First-principles data

* amorphous 2:3:1 indium-gallium-zinc oxide, Ga atom (bonded to 4 O; 3.43 Å from the defect) at an O vacancy holding one H (charge +1; as H on metal; the missing O was bonded to 2 In and 2 Ga; nearest metals Ga at 1.9 Å, Ga at 2.4 Å, In at 2.4 Å, In at 2.8 Å and In at 3.4 Å): r²SCAN (remark: not checked against measurements; a learned potential made the glass; without the cell's charged background, about 0.2 eV higher per unit of positive charge; with the core hole its sign may differ) initial-state chemical shift of the Ga 1s binding energy from its mean in the defect-free film 0.25 eV, Ga 1s binding energy shift in the initial-state approximation, relative to the same atom without the defect 0.00 eV
* amorphous 4:1:1 indium-gallium-zinc oxide, Ga atom (bonded to 4 O; 3.30 Å from the defect) at interstitial H (charge -1; as a hydroxyl; nearest metals In at 2.6 Å, In at 2.7 Å, In at 2.7 Å, In at 3.0 Å and In at 3.1 Å): r²SCAN (remark: not checked against measurements; a learned potential made the glass; it may ionize in a larger cell; metals trap two of the electrons, and in HSE06 such forms are almost never as stable as charge +1; without the cell's charged background, about 0.2 eV higher per unit of positive charge; with the core hole its sign may differ) initial-state chemical shift of the Ga 1s binding energy from its mean in the defect-free film -0.20 eV, Ga 1s binding energy shift in the initial-state approximation, relative to the same atom without the defect -0.08 eV
* InGaZnO4 with an amorphous structure, Ga atom (bonded to 4 O; 3.10 Å from the defect) at an O vacancy holding one H (charge -1; as H on metal; the missing O was bonded to 1 In, 1 Ga and 1 Zn; nearest metals Zn at 1.7 Å, In at 1.9 Å, Ga at 2.3 Å, Ga at 2.6 Å and Ga at 3.1 Å): r²SCAN (remark: not checked against measurements; a learned potential made the glass; it may ionize in a larger cell; metals trap two of the electrons, and in HSE06 such forms are almost never as stable as charge +1; without the cell's charged background, about 0.2 eV higher per unit of positive charge; with the core hole its sign may differ) initial-state chemical shift of the Ga 1s binding energy from its mean in the defect-free film -0.23 eV, Ga 1s binding energy shift in the initial-state approximation, relative to the same atom without the defect -0.17 eV
* amorphous 1:1:2 indium-gallium-zinc oxide, Ga atom (bonded to 4 O; 2.32 Å from the defect) at an O vacancy (charge +2; the missing O was bonded to 1 In, 1 Ga and 1 Zn; nearest metals In at 2.2 Å, Ga at 2.3 Å, Zn at 2.4 Å, Zn at 3.2 Å and Zn at 3.3 Å): r²SCAN (remark: not checked against measurements; a learned potential made the glass; without the cell's charged background, about 0.2 eV higher per unit of positive charge; with the core hole its sign may differ) initial-state chemical shift of the Ga 1s binding energy from its mean in the defect-free film 0.42 eV, Ga 1s binding energy shift in the initial-state approximation, relative to the same atom without the defect 0.60 eV
* amorphous In-Ga mixed oxide with a molar In-to-Ga ratio of 1:5, Ga atom (bonded to 4 O; to 5 O without the defect; 2.37 Å from the defect) at an O vacancy (charge 0; the missing O was bonded to 3 Ga; nearest metals Ga at 1.9 Å, Ga at 2.2 Å, Ga at 2.4 Å, Ga at 2.6 Å and Ga at 3.9 Å): r²SCAN (remark: not checked against measurements; a learned potential made the glass; with the core hole its sign may differ) initial-state chemical shift of the Ga 1s binding energy from its mean in the defect-free film -0.05 eV, Ga 1s binding energy shift in the initial-state approximation, relative to the same atom without the defect 0.37 eV
* amorphous In-Ga mixed oxide with a molar In-to-Ga ratio of 1:2, Ga atom (bonded to 5 O; 3.11 Å from the defect) at interstitial H (charge -1; as H on metal; nearest metals Ga at 1.5 Å, Ga at 1.9 Å, Ga at 2.8 Å, In at 3.0 Å and Ga at 3.1 Å): r²SCAN (remark: not checked against measurements; a learned potential made the glass; usually not the lowest form at this charge; without the cell's charged background, about 0.2 eV higher per unit of positive charge; with the core hole its sign may differ) initial-state chemical shift of the Ga 1s binding energy from its mean in the defect-free film 0.03 eV, Ga 1s binding energy shift in the initial-state approximation, relative to the same atom without the defect 0.10 eV
* amorphous Ga-Zn mixed oxide with a molar Ga-to-Zn ratio of 5:1, Ga atom (bonded to 5 O; 3.67 Å from the defect) at an O vacancy holding one H (charge +1; as H on metal; the missing O was bonded to 3 Ga; nearest metals Ga at 1.6 Å, Ga at 1.9 Å, Ga at 2.3 Å, Ga at 3.2 Å and Ga at 3.6 Å): r²SCAN (remark: not checked against measurements; a learned potential made the glass; includes a lasting rearrangement of the glass; without the cell's charged background, about 0.2 eV higher per unit of positive charge; with the core hole its sign may differ) initial-state chemical shift of the Ga 1s binding energy from its mean in the defect-free film 0.02 eV, Ga 1s binding energy shift in the initial-state approximation, relative to the same atom without the defect 0.34 eV
* amorphous Ga-Zn mixed oxide with a molar Ga-to-Zn ratio of 2:1, Ga atom (bonded to 4 O; to 5 O without the defect; 3.33 Å from the defect) at interstitial H (charge -1; as a hydroxyl; nearest metals Ga at 2.4 Å, Zn at 2.5 Å, Zn at 3.1 Å, Ga at 3.1 Å and Zn at 3.2 Å): r²SCAN (remark: not checked against measurements; a learned potential made the glass; it may ionize in a larger cell; metals trap two of the electrons; without the cell's charged background, about 0.2 eV higher per unit of positive charge; with the core hole its sign may differ) initial-state chemical shift of the Ga 1s binding energy from its mean in the defect-free film 0.27 eV, Ga 1s binding energy shift in the initial-state approximation, relative to the same atom without the defect 0.00 eV
* amorphous Ga-Zn oxide (Ga:Zn = 1:2), Ga atom (bonded to 5 O; 3.75 Å from the defect) at an O vacancy (charge 0; the missing O was bonded to 4 Zn; nearest metals Zn at 1.4 Å, Zn at 1.4 Å, Zn at 1.7 Å, Zn at 3.1 Å and Zn at 3.4 Å): r²SCAN (remark: not checked against measurements; a learned potential made the glass; with the core hole its sign may differ) initial-state chemical shift of the Ga 1s binding energy from its mean in the defect-free film 0.08 eV, Ga 1s binding energy shift in the initial-state approximation, relative to the same atom without the defect -0.10 eV
* amorphous 3:2:1 indium-gallium-zinc oxide, Ga atom (neighbours O at 1.91, 1.91, 1.92, 1.95 and 2.01 Å; nearest metal In at 3.08 Å), melt-quench model no. 5, without defects: r²SCAN (remark: not checked against measurements; a learned potential made the glass) initial-state chemical shift of the Ga 1s binding energy from its mean in the defect-free film 0.12 eV
* Ga2O3 with an amorphous structure, Ga atom (bonded to 4 O; 2.42 Å from the defect) at interstitial H (charge -1; as a hydroxyl; nearest metals Ga at 2.4 Å, Ga at 2.4 Å, Ga at 2.5 Å, Ga at 3.0 Å and Ga at 3.2 Å): r²SCAN (remark: not checked against measurements; a learned potential made the glass; metals trap two of the electrons; without the cell's charged background, about 0.2 eV higher per unit of positive charge; with the core hole its sign may differ) initial-state chemical shift of the Ga 1s binding energy from its mean in the defect-free film -0.32 eV, Ga 1s binding energy shift in the initial-state approximation, relative to the same atom without the defect -0.20 eV
* amorphous In-Ga mixed oxide with a molar In-to-Ga ratio of 1:1, Ga atom (bonded to 4 O; 3.08 Å from the defect) at an O vacancy holding two H (charge +2; as one H on metal and a hydroxyl; the missing O was bonded to 3 Ga; nearest metals Ga at 1.9 Å, Ga at 2.0 Å, Ga at 2.4 Å, In at 3.3 Å and Ga at 3.3 Å): r²SCAN (remark: not checked against measurements; a learned potential made the glass; without the cell's charged background, about 0.2 eV higher per unit of positive charge; with the core hole its sign may differ) initial-state chemical shift of the Ga 1s binding energy from its mean in the defect-free film -0.30 eV, Ga 1s binding energy shift in the initial-state approximation, relative to the same atom without the defect 0.09 eV
* amorphous 3:1:2 indium-gallium-zinc oxide, Ga atom (bonded to 4 O; to 5 O without the defect; 2.28 Å from the defect) at an O vacancy holding two H (charge 0; as two H on metals; the missing O was bonded to 2 In, 1 Ga and 1 Zn; nearest metals In at 2.0 Å, In at 2.2 Å, Ga at 2.3 Å, Zn at 2.8 Å and Ga at 3.3 Å): r²SCAN (remark: not checked against measurements; a learned potential made the glass; includes a lasting rearrangement of the glass; with the core hole its sign may differ) initial-state chemical shift of the Ga 1s binding energy from its mean in the defect-free film 0.26 eV, Ga 1s binding energy shift in the initial-state approximation, relative to the same atom without the defect 0.14 eV
* amorphous Ga-Zn oxide (Ga:Zn = 1:5), Ga atom (with a share of the trapped electrons; neighbours O at 1.85, 1.85 and 1.90 Å; nearest metal Zn at 2.53 Å; 2.56 Å from the defect) at interstitial H (charge -1; as a hydroxyl; nearest metals Zn at 2.3 Å, Zn at 2.4 Å, Zn at 2.6 Å, Ga at 2.6 Å and Zn at 2.6 Å): r²SCAN (remark: not checked against measurements; a learned potential made the glass; metals trap two of the electrons, and in HSE06 such forms are almost never as stable as charge +1; includes a lasting rearrangement of the glass; without the cell's charged background, about 0.2 eV higher per unit of positive charge; with the core hole its sign may differ) initial-state chemical shift of the Ga 1s binding energy from its mean in the defect-free film 0.23 eV, Ga 1s binding energy shift in the initial-state approximation, relative to the same atom without the defect 0.40 eV
* amorphous In-Ga mixed oxide with a molar In-to-Ga ratio of 2:1, Ga atom (bonded to 5 O; 3.72 Å from the defect) at an O vacancy with one H 2.8 Å away (charge -1; as H on metal; the missing O was bonded to 2 In and 2 Ga; the metals nearest to the vacant site are In at 1.8 Å, Ga at 1.9 Å, In at 2.2 Å, Ga at 2.5 Å and Ga at 3.6 Å): r²SCAN (remark: not checked against measurements; a learned potential made the glass; metals trap two of the electrons, and in HSE06 such forms are almost never as stable as charge +1; includes a lasting rearrangement of the glass; without the cell's charged background, about 0.2 eV higher per unit of positive charge; with the core hole its sign may differ) initial-state chemical shift of the Ga 1s binding energy from its mean in the defect-free film 0.45 eV, Ga 1s binding energy shift in the initial-state approximation, relative to the same atom without the defect -0.03 eV
* amorphous 1:3:6 indium-gallium-zinc oxide, Ga atom (bonded to 4 O; 3.58 Å from the defect) at an O vacancy holding one H (charge +1; as H on metal; the missing O was bonded to 1 Ga and 3 Zn; nearest metals Ga at 1.7 Å, Zn at 2.0 Å, Zn at 2.1 Å, Zn at 2.6 Å and Zn at 3.4 Å): r²SCAN (remark: not checked against measurements; a learned potential made the glass; without the cell's charged background, about 0.2 eV higher per unit of positive charge; with the core hole its sign may differ) initial-state chemical shift of the Ga 1s binding energy from its mean in the defect-free film 0.07 eV, Ga 1s binding energy shift in the initial-state approximation, relative to the same atom without the defect -0.01 eV